Calculated properties

## O-vacancy defect near the interface of an amorphous HfO₂ film on amorphous InGaZn₄O₇, distance to interface 1 = 2.7 Å, in a-InGaZn₄O₇, nearest neighbors 1 × Ga, 3 × Zn
r2SCAN results
remark: one site in one model; shallow levels aren't counted; includes a wider rearrangement of the stack; a lower structure may be missing
stable charge across the gap of amorphous InGaZn4O7: 2 e

## an O vacancy near the interface of amorphous Al2O3 on amorphous InGaZn4O7, 5.2 Å into the amorphous Al2O3 from interface 1, at a site bonded to 3 Al
HSE06 results
remark: one site in one model; shallow levels aren't counted; a nearby site is lower; a lower state of another sort isn't counted; includes a wider rearrangement of the stack; a lower structure may be missing
stable charge across the gap of amorphous InGaZn4O7: 2 e